| Crystal | System | Functional | Remark | Formation energy (reference species: NH3(g), H2(g)) [eV] | Weakening of adsorption relative to the clean surface (positive if weaker) [eV] |
|---|---|---|---|---|---|
| NH2 on I-precovered Mo(110) (6.2 I/nm²) | in-plane cell area 1.12 nm² | rev-vdW-DF2 | this method missed its lab check on clean surfaces | -0.85 | 0.39 |